Calculated properties

r²SCAN predicts that Sc<sub>5</sub>Nb in Cmmm, orthorhombic has an interband ε2 (0.5 eV) of 73, an interband ε2 (0.75 eV) of 58, an interband ε2 (1 eV) of 45, an interband ε2 (1.25 eV) of 32, an interband ε2 (1.5 eV) of 25 and an interband ε2 (2 eV) of 15. r2SCAN+rVV10 predicts that Nd<sub>2</sub>(XeF<sub>2</sub>)<sub>5</sub>(AsF<sub>6</sub>)<sub>6</sub> in C2/m, monoclinic has a mean Bader basin volume (Nd) of 14.9 Å³, a mean Bader basin volume (As) of 5.0 Å³, a mean Bader basin volume (Xe) of 32.3 Å³ and a mean Bader basin volume (F) of 14.8 Å³. r2SCAN+U+rVV10 gives Sr2MnBr6 in P21/c an electron density of states mass of 3.7 m_e, an effective density of conduction states at 300 K of 1.8e+20 per cm³, a distance to the next conduction band of its spin of 0.12 eV, a hole mass of 8.5 m_e, a hole density of states mass of 9.3 m_e and an effective density of valence states at 300 K of 7.2e+20 per cm³. r²SCAN predicts that Ca<sub>2</sub>Pd<sub>6</sub>Te in C2/m, monoclinic has a plasma frequency of 3.33 eV, a rms Fermi velocity of 4.00 ×10⁵ m/s, a resistivity times mean free path of 19.7 ×10⁻¹⁶ Ω m², a lowest plasma frequency of 2.89 eV, a highest plasma frequency of 3.96 eV and a resistivity times mean free path along best axis of 14.8 ×10⁻¹⁶ Ω m². r²SCAN predicts that La<sub>7</sub>Sn<sub>3</sub>C<sub>2</sub> in Cmmm, orthorhombic has a states at Fermi level with spin-orbit coupling of 0.55 per eV per atom. r2SCAN+rVV10 predicts that CsAuUS3 in Cmcm has a nearest neighbours (Au–S) of 2.41 Å, a nearest neighbours (U–S) of 2.73 Å and a nearest neighbours (Cs–S) of 3.51 Å. r²SCAN predicts that Ti<sub>2</sub>Rh<sub>9</sub>Pd in P4/mmm, tetragonal has a resistivity times mean free path along worst axis of 16.7 ×10⁻¹⁶ Ω m². r²SCAN predicts that ZrTiB4 in Immm has a mean Bader charge (Zr) of 1.66 e, a mean Bader charge (Ti) of 1.51 e and a mean Bader charge (B) of -0.79 e. r2SCAN+rVV10 gives Na<sub>3</sub>Y<sub>3</sub>NpTe<sub>8</sub> in R-3m, rhombohedral a volume of 33.0 Å³/atom. r²SCAN gives Y<sub>4</sub>RuAl<sub>12</sub> in Im-3m, cubic a calculated band gap of 0.00 eV. r²SCAN gives La<sub>4</sub>Ru<sub>2</sub>Sn in Cc, monoclinic a mean Bader charge (La) of 1.11 e, a mean Bader charge (Ru) of -1.60 e and a mean Bader charge (Sn) of -1.25 e. r²SCAN predicts that Sc<sub>3</sub>Pt<sub>4</sub>In in Pmma, orthorhombic has a volume of 17.7 Å³/atom. r²SCAN gives ScNiCu<sub>2</sub> in I4/mmm, tetragonal an absorption of a small sphere in water (400 to 700 nm) of 11 μm²/μm³ and an absorption of a small sphere in water (700 to 1350 nm) of 4.9 μm²/μm³. r²SCAN predicts that ordered Hf<sub>0.5</sub>Zr<sub>0.5</sub>P in P6<sub>3</sub>mc, hexagonal has a permittivity at 633 nm (ε1) of -2.2 and a permittivity at 633 nm (ε2) of 20. r2SCAN+U shifted to the HSE06 gap predicts that ZnCrAs<sub>2</sub>O<sub>7</sub> in P2<sub>1</sub>/c, monoclinic has a refractive index at long wavelengths of 1.83, an electronic permittivity of 3.36, a refractive index at 589 nm of 1.88, a birefringence at long wavelengths of 0.048, a birefringence at 589 nm of 0.037 and an onset of direct absorption at 1 per μm of 2.94 eV. HSE06 gives NaFeF<sub>6</sub> in P4<sub>2</sub>nm, tetragonal a calculated least direct gap of 4.10 eV.